Calculated properties

rhombohedral In6AlN7 [R3m], Ge(N) (site 5 of 7), doped with 14.3% germanium / r2SCAN meta-GGA (remark: doubtful) / cell spin magnetic moment: 0.156 μB / largest local spin magnetic moment μ_spin: 0.070 μB
monoclinic Ta3MoAs4P4 [Cm], Va(As)[0] (site 2 of 4), 36-atom supercell, elemental reference states / r2SCAN meta-GGA / defect formation enthalpy ΔHf: 1.40 eV